Simulation summary

Task: estimate the r2SCAN+rVV10 on rescaled rev-vdW-DF2 geometries result for subsurface chlorine occupying an interstitial position in Si-terminated tetragonal MoSi2(112) (1.2 Cl atoms/nm², most stable site 2.15 to 4.3 Å deep) (remark: the same calculation in rev-vdW-DF2 missed its lab check on pure metals; metastable, as a structure with a displaced host atom lies over 1 eV lower).
Answer: ΔE_abs = E(host + Cl) + ½ E(H2, gas) − E(host) − E(HCl, gas) 8.23 eV and E − E(Cl on surface) 9.83 eV

Q: What does r2SCAN+rVV10 on rescaled rev-vdW-DF2 geometries give for interstitially dissolved O in the subsurface region of IrAl(110) terminated by Al and Ir (2.0 O atoms/nm², most stable site 2.15 to 4.3 Å deep) (remark: the same calculation in rev-vdW-DF2 missed its lab check on pure metals; a whole plane shifted sideways, so it may depend on the slab's size)?
A: The absorption energy (O referenced to gas-phase H2O − H2, negative = exothermic) is 3.55 eV and the E − E(O on surface) is 3.96 eV.

Task: estimate the BEEF-vdW on rescaled rev-vdW-DF2 geometries result for subsurface interstitial O under the Ru/Si-terminated CsCl-type RuSi(110) surface (1.4 O atoms/nm², most stable site 2.15 to 4.3 Å deep) (remark: the same calculation in rev-vdW-DF2 missed its lab check on pure metals).
Answer: absorption energy (O referenced to gas-phase H2O − H2, negative = exothermic) 3.64 eV and E − E(O on surface) 3.71 eV

Q: What does RPBE on rescaled rev-vdW-DF2 geometries give for interstitial F in the Ru(0001) subsurface (1.7 F atoms/nm², most stable site 2.15 to 4.3 Å deep) (remark: the same calculation in rev-vdW-DF2 missed its lab check on pure metals)?
A: The ΔE_abs = E(host + F) + ½ E(H2, gas) − E(host) − E(HF, gas) is 6.29 eV and the E − E(F on surface) is 6.43 eV.

Q: What does r2SCAN+rVV10 on rescaled rev-vdW-DF2 geometries give for interstitial O in the Nb(110) subsurface (1.6 O atoms/nm², most stable site 2.15 to 4.3 Å deep) (remark: the same calculation in rev-vdW-DF2 missed its lab check on pure metals)?
A: The absorption energy (O referenced to gas-phase H2O − H2, negative = exothermic) is -2.00 eV and the E − E(O on surface) is 0.70 eV.

Task: estimate the rev-vdW-DF2 result for interstitial B in the Pt(111) subsurface (2.1 B atoms/nm², most stable site 2.15 to 4.3 Å deep) (remark: this method missed its lab check on pure metals).
Answer: solution energy of boron with respect to gaseous BH3 less 3/2 H2 (exothermic negative) -1.40 eV and E − E(B on surface) 0.21 eV

Task: estimate the RPBE on rescaled rev-vdW-DF2 geometries result for interstitially dissolved H in the subsurface region of CoSi(100) terminated by Co and Si (1.3 H atoms/nm², most stable site up to 2.15 Å deep) (remark: the same calculation in rev-vdW-DF2 missed its lab check on pure metals; the clean slab may be magnetic).
Answer: H solution energy relative to half a gas-phase H2 molecule (negative if exothermic) 0.75 eV

Q: What does BEEF-vdW on rescaled rev-vdW-DF2 geometries give for interstitial H in the Ir(111) subsurface (1.7 H atoms/nm², most stable site up to 2.15 Å deep) (remark: the same calculation in rev-vdW-DF2 missed its lab check on pure metals)?
A: The H solution energy relative to half a gas-phase H2 molecule (negative if exothermic) is 1.27 eV and the E − E(H on surface) is 1.59 eV.

Task: estimate the BEEF-vdW on rescaled rev-vdW-DF2 geometries result for subsurface interstitial F under the Al/Ni-terminated NiAl(110) surface (1.4 F atoms/nm², most stable site 2.15 to 4.3 Å deep) (remark: the same calculation in rev-vdW-DF2 missed its lab check on pure metals).
Answer: ΔE_abs = E(host + F) + ½ E(H2, gas) − E(host) − E(HF, gas) 2.55 eV

Q: What does r2SCAN+rVV10 on rescaled rev-vdW-DF2 geometries give for subsurface interstitial F under the Si-terminated TaSi2(10-12) surface (1.0 F atoms/nm², most stable site 2.15 to 4.3 Å deep) (remark: the same calculation in rev-vdW-DF2 missed its lab check on pure metals; a host atom moved far off its site)?
A: The ΔE_abs = E(host + F) + ½ E(H2, gas) − E(host) − E(HF, gas) is 2.45 eV and the E − E(F on surface) is 3.76 eV.

Q: What does r2SCAN+rVV10 on rescaled rev-vdW-DF2 geometries give for subsurface S interstitial at the Al-terminated θ-CuAl2(001) surface (1.4 S atoms/nm², most stable site 2.15 to 5 Å deep) (remark: the same calculation in rev-vdW-DF2 missed its lab check on pure metals)?
A: The absorption energy (S referenced to gas-phase H2S − H2, negative = exothermic) is 1.11 eV and the E − E(S on surface) is 3.52 eV.

Q: What does r2SCAN+rVV10 on rescaled rev-vdW-DF2 geometries give for interstitially dissolved H in the subsurface region of CoSi2(110) terminated by Co and Si (1.2 H atoms/nm², most stable site 2.15 to 4.3 Å deep) (remark: the same calculation in rev-vdW-DF2 missed its lab check on pure metals)?
A: The H solution energy relative to half a gas-phase H2 molecule (negative if exothermic) is 0.80 eV and the E − E(H on surface) is 1.16 eV.